initially unpassivated aluminum (110) surface with nitrogen adsorbed to an areal density of 4.4 atoms/nm², reaction 1/2 N2(g) → N(surface), 0.90 nm² cell by rev-vdW-DF2//r²SCAN+rVV10 (remark: r2SCAN+rVV10 missed its lab check; a rebuilt layer, which a real surface needn't reach) → mean reaction energy (from zero up to this coverage) -1.62 eV, mean reaction energy (from 2.2 per nm² up to this coverage) -1.75 eV
rutile SnO2 (P42/mnm), Sb on Sn's site, charge +1, no free-carrier scattering, 1e20 defects/cm³, averaged over directions by HSE06 (partly with r²SCAN force constants) + T-matrix and Boltzmann transport (remark: the same calculation in r2SCAN missed its lab check on dopants that give free carriers; the defect's scattering is probably a little low) → lattice thermal conductivity at 200 K 76.1 W/(m K), lattice thermal conductivity at 400 K 32.5 W/(m K), lattice thermal conductivity at 600 K 20.6 W/(m K)
wurtzite-type ZnO with sodium substituted on 8.33% and yttrium on 8.33% of the cation sites, stress-free, one quasi-random Zn40Na4Y4O48 cell, single domain by HSE (remark: the same calculation in r2SCAN+rVV10 missed its lab check) → piezoelectric constant d33 19.5 pm/V, piezoelectric constant d31 -8.6 pm/V, piezoelectric constant d15 -11.0 pm/V, piezoelectric constant d33,f of a clamped film (along c) 9.21 pm/V
clean Ru(0001) surface, C atom (bonded to 2 H, C and S) of intact adsorbed EtSH, coverage 0.99 per nm² by r²SCAN ΔSCF on r²SCAN+rVV10 geometries (remark: not checked against measurements; at best metastable, as a reacted form is lower) → core-level C 1s binding-energy shift (relative to C bonded to 2 H, C and S in gaseous EtSH, after adding the adsorbate-free surface's work function) -1.47 eV, initial-state part of the C 1s shift (relative to C bonded to 2 H, C and S in gaseous EtSH, after adding the adsorbate-free surface's work function) 1.43 eV, final-state (screening) part of the C 1s shift (relative to C bonded to 2 H, C and S in gaseous EtSH, after adding the adsorbate-free surface's work function) -2.90 eV
rutile TiO$_{2}$ with 1 Al_Ti and 1 H_i per 8-f.u. cell, lowest arrangement found, (001) film at 0% biaxial strain, space group P1, the ideal rutile cell's axes a ≤ b, single domain at 0 K and fixed strain by GGA-PBEsol (remark: the same calculation in r2SCAN+rVV10 missed its lab check; r2SCAN+rVV10 missed a lab check of how strain shifts anatase's soft mode; undoped rutile TiO2 comes out much too soft) → polarization induced by 1 MV/cm (normal to the film, in the softer sense) 13.56 μC/cm², energy density stored at 1 MV/cm (normal to the film, in the softer sense) 6.25 J/cm³
argon–cobalt neutral-atom pair in isolation, lowest electronic state found by scalar-relativistic r²SCAN → highest occupied orbital energy (0.2 Å apart) -4.14 eV, highest occupied orbital energy (0.25 Å apart) -4.12 eV, highest occupied orbital energy (0.3 Å apart) -2.91 eV, highest occupied orbital energy (0.35 Å apart) -2.54 eV, highest occupied orbital energy (0.4 Å apart) -2.33 eV, highest occupied orbital energy (0.45 Å apart) -2.15 eV
monoclinic ZrO$_{2}$ (P2$_{1}$/c), interstitial F, charge -1, atom: O with 3 Zr at 2.07 to 2.14 Å, 1 F at 2.28 Å and 2 O at 2.48 to 2.65 Å, 2.3 Å from the defect by PBEsol ΔSCF on r²SCAN geometries (remark: such values missed their lab check) → core-level O 1s binding-energy shift (relative to the same site in the perfect crystal) -0.49 eV, core-level O 1s binding-energy shift (relative to the mean over O's sites in the perfect crystal) -0.71 eV
zinc-blende GaAs, Mo substitutional on Ga, charge +1, 2 unpaired electrons, no free-carrier scattering by r²SCAN + T-matrix and Boltzmann transport (remark: this method missed its lab check on dopants that give free carriers; the defect's scattering is probably a little low; leaves out scattering by the defect's spin or reorientation) → lattice thermal conductivity at 300 K (1e17 defects/cm³) 42.6 W/(m K), lattice thermal conductivity at 300 K (1e18 defects/cm³) 42.4 W/(m K), lattice thermal conductivity at 300 K (1e19 defects/cm³) 41.0 W/(m K), lattice thermal conductivity at 300 K (1e20 defects/cm³) 32.3 W/(m K), lattice thermal conductivity at 300 K (1e21 defects/cm³) 15.5 W/(m K)